Simulation summary

Task: estimate the r2SCAN+rVV10 result for WReSe₄ (tungsten rhenium selenide) (P6̄m2) (1 GPa).
Answer: electronic DOS in a window of about ±0.2 eV centered on the Fermi energy 0.375 states/eV per atom, spin polarisation in the vicinity of the Fermi level 57.23 % and maximum site-projected spin moment 0.792 Bohr magnetons

Q: What does r²SCAN give for Th₃Si₂ (thorium silicide) (P4/mbm) ((100)-plane biaxial strain: -1%)?
A: The electronic DOS in a window of about ±0.2 eV centered on the Fermi energy is 0.767 states/eV per atom, the energy relative to the unstrained structure is 2.712 meV per atom and the mean in-plane normal stress in the tension-positive convention is -1.827 GPa.

Q: What does WC give for AlVTe₄ (aluminum vanadium telluride) (P6̄m2)?
A: The electronic DOS in a window of about ±0.2 eV centered on the Fermi energy is 0.574 states/eV per atom, the spin polarisation in the vicinity of the Fermi level is -29.21 % and the maximum site-projected spin moment is 0.852 Bohr magnetons.

Task: estimate the PBE+U result for the Ca-Mg-Sc compound CaMg₄Sc (F4̄3m) (fixed CaMg₄Y cell).
Answer: electronic DOS in a window of about ±0.2 eV centered on the Fermi energy 0.881 states/eV per atom

Task: estimate the GGA-PBE result for Be₂TaVC₂ (beryllium tantalum vanadium carbide) (P6̄m2).
Answer: electronic DOS in a window of about ±0.2 eV centered on the Fermi energy 0.457 states/eV per atom

Task: estimate the GGA-PBE result for C₂GeHf₂Sn (P3m1).
Answer: electronic DOS in a window of about ±0.2 eV centered on the Fermi energy 0.307 states/eV per atom

Task: estimate the GGA-PBE result for B₇CCrV (Pm) ((001)-plane biaxial strain: +2.25%).
Answer: electronic DOS in a window of about ±0.2 eV centered on the Fermi energy 0.146 states/eV per atom

Task: estimate the GGA-PBE result for BOScTa (P6̄m2).
Answer: electronic DOS in a window of about ±0.2 eV centered on the Fermi energy 0.229 states/eV per atom

Q: What does LDA give for the Fe-Co-Pd compound Fe₂CoPd (P4/mmm)?
A: The electronic DOS in a window of about ±0.2 eV centered on the Fermi energy is 0.854 states/eV per atom, the avg. Fermi velocity v_F is 3.016 10⁵ m/s, the spin polarisation in the vicinity of the Fermi level is -57.21 % and the maximum site-projected spin moment is 2.696 Bohr magnetons.

Q: What does PW91 give for V₂N (vanadium nitride) (I4₁/amd) (fixed Mo₂N cell)?
A: The electronic DOS in a window of about ±0.2 eV centered on the Fermi energy is 1.050 states/eV per atom.

Task: estimate the PBE+D3(BJ) result for Ag₂GeO₄Pb (P3̄m1) (6 GPa).
Answer: electronic DOS in a window of about ±0.2 eV centered on the Fermi energy 0.346 states/eV per atom

Task: estimate the LDA result for ordered Si₀.₅Sn₀.₅ (R3̄m).
Answer: electronic DOS in a window of about ±0.2 eV centered on the Fermi energy 0.231 states/eV per atom and avg. Fermi velocity v_F 4.501 10⁵ m/s

Task: estimate the GGA-PBE result for TiTaCoAl5 (P4/mmm).
Answer: electronic DOS in a window of about ±0.2 eV centered on the Fermi energy 0.616 states/eV per atom, Voigt–Reuss–Hill shear modulus 78.87 GPa, Hill-averaged Young's modulus 196.7 GPa, second-order elastic constant C11 198.2 GPa, second-order elastic constant C12 123.9 GPa and second-order elastic constant C13 74.75 GPa

Q: What does GGA-PBEsol give for ordered Ta₀.₅Nb₀.₅Ru (Pmmm)?
A: The electronic DOS in a window of about ±0.2 eV centered on the Fermi energy is 1.073 states/eV per atom and the avg. Fermi velocity v_F is 4.148 10⁵ m/s.

Task: estimate the LDA result for NiGe (nickel germanide) (P2₁3).
Answer: electronic DOS in a window of about ±0.2 eV centered on the Fermi energy 0.448 states/eV per atom

Task: estimate the vdW-DF-C09 result for GaB3N3Sb (Pmm2).
Answer: electronic DOS in a window of about ±0.2 eV centered on the Fermi energy 0.146 states/eV per atom

Task: estimate the r²SCAN result for tistarite (O₃Ti₂) (remark: doubtful).
Answer: electronic DOS in a window of about ±0.2 eV centered on the Fermi energy 0.273 states/eV per atom

Q: What does r²SCAN give for CsCl-type CoFe?
A: The electronic DOS in a window of about ±0.2 eV centered on the Fermi energy is 0.318 states/eV per atom, the avg. Fermi velocity v_F is 7.067 10⁵ m/s, the spin polarisation in the vicinity of the Fermi level is -17.82 % and the maximum site-projected spin moment is 3.068 Bohr magnetons.
As measured, it has an ordered moment of 2.8 μB (for Fe, ordered alloy, approximate, neutron diffraction and magnetization).

Task: estimate the GGA-PBEsol result for the Au-Mg compound Au₂Mg (I4/mmm).
Answer: electronic DOS in a window of about ±0.2 eV centered on the Fermi energy 0.309 states/eV per atom, avg. Fermi velocity v_F 11.14 10⁵ m/s, Voigt–Reuss–Hill shear modulus 20.06 GPa, Hill-averaged Young's modulus 56.87 GPa, second-order elastic constant C11 111.9 GPa and second-order elastic constant C12 111.3 GPa

Q: What does GGA-PBE give for B2 RhZr?
A: The electronic DOS in a window of about ±0.2 eV centered on the Fermi energy is 0.968 states/eV per atom and the avg. Fermi velocity v_F is 5.405 10⁵ m/s.

Task: estimate the r2SCAN+rVV10 result for ordered IrSi₀.₂₅Ge₀.₇₅ (Cm).
Answer: electronic DOS in a window of about ±0.2 eV centered on the Fermi energy 0.256 states/eV per atom

Task: estimate the r²SCAN result for InBi (P63mc) (remark: doubtful).
Answer: electronic DOS in a window of about ±0.2 eV centered on the Fermi energy 0.031 states/eV per atom

Q: What does RPBE+D3 give for antifluorite Be₂Si ((001)-plane biaxial strain: +1%)?
A: The electronic DOS in a window of about ±0.2 eV centered on the Fermi energy is 0.133 states/eV per atom, the energy relative to the unstrained structure is 0.754 meV per atom and the mean in-plane normal stress in the tension-positive convention is 1.041 GPa.

Task: estimate the LDA result for SnNbMoSe₆ (tin niobium molybdenum selenide) (P3m1).
Answer: electronic DOS in a window of about ±0.2 eV centered on the Fermi energy 0.425 states/eV per atom